Calculated properties

Task: estimate the DFT-r2SCAN result for cubic ordered In0.125Al0.875As in F-43m.
Answer: lattice contribution to the thermal conductivity along a at room temperature (Boltzmann transport, r2SCAN functional) 35.90 W/(m K), phonon thermal conductivity along b at room temperature from r²SCAN Boltzmann transport calculations 35.90 W/(m K), c-axis lattice thermal conductivity at room temperature from the Boltzmann transport equation with r2SCAN 35.90 W/(m K), thermal-conductivity-weighted median phonon mean free path at room temperature from r2SCAN BTE calculations 223.7 nm, directionally averaged lattice thermal conductivity κl at room temperature for a monoisotopic composition (Peierls–Boltzmann equation, r2SCAN) 35.96 W/(m K) and fractional four-phonon contribution to the inverse lifetime of heat-carrying phonons at room temperature from Boltzmann transport theory at the r2SCAN level 12.4 %

Q: What does DFT-r2SCAN give for mullite-type YMn2O5 (remark: without scattering by spins)?
A: The lattice contribution to the thermal conductivity along a at room temperature (Boltzmann transport, r2SCAN functional) is 8.56 W/(m K), the phonon thermal conductivity along b at room temperature from r²SCAN Boltzmann transport calculations is 11.99 W/(m K), the c-axis lattice thermal conductivity at room temperature from the Boltzmann transport equation with r2SCAN is 14.66 W/(m K), the directionally averaged lattice thermal conductivity κl at room temperature for a monoisotopic composition (Peierls–Boltzmann equation, r2SCAN) is 11.77 W/(m K) and the lattice contribution to the thermal conductivity at room temperature, maximized over direction (Boltzmann equation, r2SCAN functional) is 14.66 W/(m K).

Q: What does DFT-r2SCAN give for trigonal GaGeO3 in P-31m?
A: The lattice contribution to the thermal conductivity along a at room temperature (Boltzmann transport, r2SCAN functional) is 30.10 W/(m K), the phonon thermal conductivity along b at room temperature from r²SCAN Boltzmann transport calculations is 30.10 W/(m K), the c-axis lattice thermal conductivity at room temperature from the Boltzmann transport equation with r2SCAN is 20.20 W/(m K), the thermal-conductivity-weighted median phonon mean free path at room temperature from r2SCAN BTE calculations is 186.1 nm, the directionally averaged lattice thermal conductivity κl at room temperature for a monoisotopic composition (Peierls–Boltzmann equation, r2SCAN) is 27.34 W/(m K) and the fractional four-phonon contribution to the inverse lifetime of heat-carrying phonons at room temperature from Boltzmann transport theory at the r2SCAN level is 2.8 %.

Task: estimate the DFT-r2SCAN result for tetragonal ordered Mg0.4Hg0.2Zn0.4Se in I-4m2.
Answer: lattice contribution to the thermal conductivity along a at room temperature (Boltzmann transport, r2SCAN functional) 2.91 W/(m K), phonon thermal conductivity along b at room temperature from r²SCAN Boltzmann transport calculations 2.91 W/(m K), c-axis lattice thermal conductivity at room temperature from the Boltzmann transport equation with r2SCAN 0.79 W/(m K), thermal-conductivity-weighted median phonon mean free path at room temperature from r2SCAN BTE calculations 13.0 nm, directionally averaged lattice thermal conductivity κl at room temperature for a monoisotopic composition (Peierls–Boltzmann equation, r2SCAN) 2.29 W/(m K) and fractional four-phonon contribution to the inverse lifetime of heat-carrying phonons at room temperature from Boltzmann transport theory at the r2SCAN level 29.0 %

Q: What does r2SCAN+rVV10 give for HgCd3Se4 in P-43m?
A: The lattice contribution to the thermal conductivity along a at room temperature (Boltzmann transport, r2SCAN functional) is 1.19 W/(m K), the phonon thermal conductivity along b at room temperature from r²SCAN Boltzmann transport calculations is 1.19 W/(m K), the c-axis lattice thermal conductivity at room temperature from the Boltzmann transport equation with r2SCAN is 1.19 W/(m K), the thermal-conductivity-weighted median phonon mean free path at room temperature from r2SCAN BTE calculations is 8.0 nm, the directionally averaged lattice thermal conductivity κl at room temperature for a monoisotopic composition (Peierls–Boltzmann equation, r2SCAN) is 1.19 W/(m K) and the fractional four-phonon contribution to the inverse lifetime of heat-carrying phonons at room temperature from Boltzmann transport theory at the r2SCAN level is 44.9 %.

Q: What does DFT-r2SCAN give for trigonal MgZn2P2 in P-3m1?
A: The lattice contribution to the thermal conductivity along a at room temperature (Boltzmann transport, r2SCAN functional) is 3.81 W/(m K), the phonon thermal conductivity along b at room temperature from r²SCAN Boltzmann transport calculations is 3.81 W/(m K), the c-axis lattice thermal conductivity at room temperature from the Boltzmann transport equation with r2SCAN is 2.61 W/(m K), the thermal-conductivity-weighted median phonon mean free path at room temperature from r2SCAN BTE calculations is 19.5 nm, the directionally averaged lattice thermal conductivity κl at room temperature for a monoisotopic composition (Peierls–Boltzmann equation, r2SCAN) is 3.46 W/(m K) and the fractional four-phonon contribution to the inverse lifetime of heat-carrying phonons at room temperature from Boltzmann transport theory at the r2SCAN level is 10.0 %.

Q: What does r2SCAN+rVV10 give for cubic ZnBe3Se4 in P-43m?
A: The lattice contribution to the thermal conductivity along a at room temperature (Boltzmann transport, r2SCAN functional) is 29.44 W/(m K), the phonon thermal conductivity along b at room temperature from r²SCAN Boltzmann transport calculations is 29.44 W/(m K), the c-axis lattice thermal conductivity at room temperature from the Boltzmann transport equation with r2SCAN is 29.44 W/(m K), the thermal-conductivity-weighted median phonon mean free path at room temperature from r2SCAN BTE calculations is 157.2 nm, the directionally averaged lattice thermal conductivity κl at room temperature for a monoisotopic composition (Peierls–Boltzmann equation, r2SCAN) is 33.67 W/(m K) and the fractional four-phonon contribution to the inverse lifetime of heat-carrying phonons at room temperature from Boltzmann transport theory at the r2SCAN level is 6.4 %.

Q: What does DFT-r2SCAN give for CaFe2O4-type MgAl2O4?
A: The lattice contribution to the thermal conductivity along a at room temperature (Boltzmann transport, r2SCAN functional) is 6.00 W/(m K), the phonon thermal conductivity along b at room temperature from r²SCAN Boltzmann transport calculations is 16.35 W/(m K), the c-axis lattice thermal conductivity at room temperature from the Boltzmann transport equation with r2SCAN is 6.33 W/(m K), the thermal-conductivity-weighted median phonon mean free path at room temperature from r2SCAN BTE calculations is 10.2 nm, the directionally averaged lattice thermal conductivity κl at room temperature for a monoisotopic composition (Peierls–Boltzmann equation, r2SCAN) is 9.65 W/(m K) and the fractional four-phonon contribution to the inverse lifetime of heat-carrying phonons at room temperature from Boltzmann transport theory at the r2SCAN level is 10.7 %.
When MgAl2O4 (spinel, Fd-3m) is measured, the thermal conductivity is 15.1 W/(m K) (ceramic) and the thermal conductivity is 0.15 W/(cm K) (single crystal, 298 K).